Calculations on Cs2SeO4 (Pnma) with r2SCAN meta-GGA yield a heat of formation of -1.56 eV per atom. As measured, Cs2SeO4 (Pnma) has a formation enthalpy of -272.34 kcal/mol, or -1.6871 eV/atom (298 K).